Crystal & Space group & Case & Method & Remark & Result \\
\hline
orthorhombic Hf0.5Zr0.5O2(100) on amorphous SiO2 & - & Si atom (bonded to 4 O at 1.57 to 1.68 Å; 2.8 Å from the defect's centre; 1.0 Å into the amorphous SiO2 from the interface) at an O vacancy with added F (charge +1; 0.4 Å into the orthorhombic Hf0.5Zr0.5O2 from the interface) in a stack & PBEsol ΔSCF on HSE06 geometries & atoms' shifts narrowly missed their lab check; one small model of the interface; the alloy is an ordered stand-in; the frozen core made Si's shifts 12% too large in test molecules & Si 2p binding energy shift relative to the average inside the defect-free amorphous SiO$_{2}$ 0.33 eV; Si 2p core-level shift in the initial-state approximation, relative to the average for atoms inside the amorphous SiO$_{2}$ in the absence of the defect 0.74 eV; core-hole screening part of the silicon 2p XPS peak shift from the mean position inside the defect-free amorphous SiO$_{2}$ layer -0.41 eV \\
SiO$_{2}$ on the {0001} faces of 4H-SiC & - & Si atom (bonded to 3 C at 1.87 to 1.90 Å and 1 S at 2.27 Å; bonded to the added S; 0.8 Å into the 4H-SiC from the interface at the Si face (0001) of 4H-SiC) at a Si dangling bond (backed by three C) with added SH (charge 0; 0.8 Å into the amorphous SiO2 from the interface at the Si face (0001) of 4H-SiC) in a stack & r2SCAN ΔSCF on HSE06 geometries & atoms' shifts narrowly missed their lab check; one small model of the interface; the frozen core made Si's shifts 12% too large in test molecules & shift in the silicon 2p core-electron binding energy from its mean inside the pristine 4H-SiC 0.69 eV \\
Si(001) with an overlayer of SiO$_{2}$ & - & Si atom (bonded to 3 Si at 2.34 to 2.40 Å and 1 As at 2.39 Å; bonded to the added As; 1.9 Å into the Si from the interface) at a Si dangling bond (backed by three Si, a model of the Pb1 centre) with As in place of the Si (charge 0; 0.5 Å into the Si from the interface) in a stack & r2SCAN ΔSCF on HSE06 geometries & atoms' shifts narrowly missed their lab check; one small model of the interface; the frozen core made Si's shifts 12% too large in test molecules & defect-induced shift in the Si 2p binding energy of the same atom 0.27 eV \\
HfO$_{2}$/SiO$_{2}$ (IL)/Si(001) & - & Si atom (bonded to 1 F at 1.60 Å, 1 O at 1.62 Å and 2 Si at 2.33 to 2.34 Å; bonded to the added F; 0.5 Å into the Si from the Si/SiO2 interface at the channel's lower face) at a Si dangling bond (backed by two Si and one O) with added F (charge 0; 0.1 Å into the amorphous SiO2 from the Si/SiO2 interface at the channel's lower face) in a stack & PBEsol ΔSCF on HSE06 geometries & atoms' shifts narrowly missed their lab check; one small model of the interface; the frozen core made Si's shifts 12% too large in test molecules & BE(Si 2p) − mean BE(Si 2p inside defect-free Si) 1.72 eV; Si 2p initial-state shift with respect to the average binding energy in the interior of the silicon without the defect 0.96 eV; Si 2p final-state shift, referenced to the mean peak position in the interior of the pristine Si 0.76 eV \\
SiO$_{2}$ film on Si$_{3}$N$_{4}$ & - & Si atom (bonded to 4 N at 1.66 to 1.84 Å; 2.9 Å from the defect's centre; 4.5 Å into the amorphous Si3N4 from the other interface) at a Si dangling bond (backed by three N) with Sb in place of the Si (charge 0; 6.6 Å into the amorphous Si3N4 from the interface) in a stack & r2SCAN ΔSCF on HSE06 geometries & atoms' shifts narrowly missed their lab check; one small model of the interface; the frozen core made Si's shifts 12% too large in test molecules & Si 2p binding energy shift relative to the average inside the defect-free amorphous Si$_{3}$N$_{4}$ -0.23 eV \\
Si(001) with an overlayer of Si$_{2}$N$_{2}$O & - & Si atom (bonded to 4 N at 1.69 to 1.89 Å; 2.8 Å from the defect's centre; 0.9 Å into the amorphous Si2N2O from the interface) at an N vacancy (charge +1; 3.2 Å into the amorphous Si2N2O from the interface) in a stack & HSE06 ΔSCF & atoms' shifts narrowly missed their lab check; one small model of the interface; the frozen core made Si's shifts 12% too large in test molecules & defect-induced shift in the Si 2p binding energy of the same atom 0.66 eV \\
SiO$_{2}$ on Si$_{0.75}$Ge$_{0.25}$(001) pseudomorphic to Si & - & Si atom (bonded to 1 H at 1.48 Å, 2 O at 1.64 to 1.65 Å and 1 Si at 2.31 Å; bonded to the added H; 0.2 Å into the Si0.75Ge0.25 from the interface) at interstitial H (charge 0; spin moment 1 μB; 0.6 Å into the amorphous SiO2 from the interface) in a stack & HSE06 ΔSCF & atoms' shifts narrowly missed their lab check; one small model of the interface; the alloy is an ordered stand-in; the mean of any spin-split line; includes a wider rearrangement of the stack; the frozen core made Si's shifts 12% too large in test molecules & defect-induced shift in the Si 2p binding energy of the same atom -0.26 eV \\
m-HfO$_{2}$(001)/a-SiO$_{2}$ heterostructure & - & Si atom (bonded to 3 O at 1.67 to 1.74 Å and 1 Hf at 2.82 Å; 1.3 Å from the defect's centre; 0.7 Å into the amorphous SiO2 from the interface) at an O vacancy (charge 0; 0.6 Å into the amorphous SiO2 from the interface) in a stack & r2SCAN ΔSCF on HSE06 geometries & atoms' shifts narrowly missed their lab check; one small model of the interface; the frozen core made Si's shifts 12% too large in test molecules & Si 2p binding energy shift relative to the average inside the defect-free amorphous SiO$_{2}$ -2.31 eV \\
SiO$_{2}$/GaN (polar faces) & - & Si atom (bonded to 2 O at 1.59 Å, 1 N at 1.82 Å and 1 Si at 2.37 Å; 1.3 Å from the defect's centre; 1.1 Å into the amorphous SiO2 from the interface at the N face (000-1) of GaN) at an O vacancy (charge 0; 1.3 Å into the amorphous SiO2 from the interface at the N face (000-1) of GaN) in a stack & r2SCAN ΔSCF on HSE06 geometries & atoms' shifts narrowly missed their lab check; one small model of the interface; the frozen core made Si's shifts 12% too large in test molecules & defect-induced shift in the Si 2p binding energy of the same atom -0.61 eV \\
Si(001) with an overlayer of HfO$_{2}$ & - & Si atom (bonded to 1 B at 2.04 Å and 3 Si at 2.35 to 2.37 Å; bonded to the added B; 1.8 Å into the Si from the interface) at a Si dangling bond (backed by two Si and one O) with B in place of the Si (charge 0; 1.1 Å into the Si from the interface) in a stack & PBEsol ΔSCF on HSE06 geometries & atoms' shifts narrowly missed their lab check; one small model of the interface; the frozen core made Si's shifts 12% too large in test molecules & BE(Si 2p) − mean BE(Si 2p inside defect-free Si) -0.42 eV; Si 2p initial-state shift with respect to the average binding energy in the interior of the silicon without the defect -0.53 eV; Si 2p final-state shift, referenced to the mean peak position in the interior of the pristine Si 0.11 eV \\
Si(001) with an overlayer of Si$_{4}$O$_{5}$N$_{2}$ & - & Si atom (bonded to 2 O at 1.62 to 1.64 Å, 1 F at 1.67 Å and 1 N at 1.73 Å; bonded to the added F; 1.8 Å into the amorphous Si4O5N2 from the interface) at an O vacancy with added F (charge +1; 0.3 Å into the amorphous Si4O5N2 from the interface) in a stack & HSE06 ΔSCF & atoms' shifts narrowly missed their lab check; one small model of the interface; the frozen core made Si's shifts 12% too large in test molecules; includes this model's interface dipole & BE(Si 2p) − mean BE(Si 2p inside defect-free Si) 5.31 eV \\
SiO2 on Si0.5Ge0.5(001) strained to Si & - & Si atom (bonded to 1 H at 1.46 Å and 3 O at 1.63 to 1.65 Å; bonded to the added H; 2.0 Å into the amorphous SiO2 from the interface) at interstitial H (charge -1; 2.0 Å into the amorphous SiO2 from the interface) in a stack & PBEsol ΔSCF on HSE06 geometries & atoms' shifts narrowly missed their lab check; one small model of the interface; the alloy is an ordered stand-in; the frozen core made Si's shifts 12% too large in test molecules; includes this model's interface dipole & ΔBE(Si 2p) vs. the interior average of defect-free Si$_{0.5}$Ge$_{0.5}$ 2.47 eV; initial-state (IS) core-level shift ΔE$_{IS}$ of Si 2p, with the mean binding energy inside the defect-free Si$_{0.5}$Ge$_{0.5}$ taken as zero 0.81 eV; contribution of final-state effects to the silicon 2p XPS peak shift from the mean position inside the Si$_{0.5}$Ge$_{0.5}$ without the defect 1.66 eV \\
elemental silicon & - & Se$_{Si}$–Te$_{Si}$, charge 0, atom: Si with 3 Si at 2.33 to 2.34 Å and 1 Te at 2.57 Å, 2.6 Å from the defect & r2SCAN ΔSCF & such values missed their lab check; one k-point can split like atoms by about 0.3 eV; the frozen core may make Si's shifts 10 to 20% too large; less sure, as charge may have moved towards the hole & Si 2p BE shift vs. pristine crystal 0.33 eV; final-state term of the Si 2p CLS (referenced to the defect-free bulk) -0.24 eV \\
corundum (aluminum(III) oxide) & - & Mg$_{Al}$–Si$_{Al}$, charge 0, atom: Si with 6 O at 1.80 to 1.84 Å, part of the defect & HSE06 ΔSCF on r2SCAN geometries & such values missed their lab check; the frozen core may make Si's shifts 10 to 20% too large & ΔE$_{B}$(Si 2p) relative to Si_Al (q = +1) -0.51 eV \\
4H-SiC & P63mc & B on C's site next to B on C's site, 4H polytype, charge 0, on the C site with 4 Si at 1.89 Å, atom: Si with 2 C at 1.84 to 1.85 Å and 2 B at 1.97 to 1.98 Å, 2.0 Å from the defect & PBEsol ΔSCF on r2SCAN geometries & such values missed their lab check; the frozen core may make Si's shifts 10 to 20% too large; less sure, as charge may have moved towards the hole & silicon 2p core-electron binding energy minus its value at the same site in the defect-free lattice -0.71 eV; Si 2p BE shift referenced to the mean over Si sites in the pristine host -0.69 eV \\
amorphous SiO$_{2}$ on an amorphous InGaZnO$_{4}$ substrate (structural model 2) & - & Si atom (bonded to 4 O at 1.58 to 1.72 Å; 2.9 Å from the defect's centre; 1.3 Å into the amorphous SiO2 from the interface) at an O vacancy (charge +2; 2.9 Å into the amorphous SiO2 from the interface) in a stack & HSE06 ΔSCF & atoms' shifts narrowly missed their lab check; one small model of the interface; includes a wider rearrangement of the stack; atoms move off their sites; the frozen core made Si's shifts 12% too large in test molecules; not converged with the cell's size & defect-induced shift in the Si 2p binding energy of the same atom 1.11 eV \\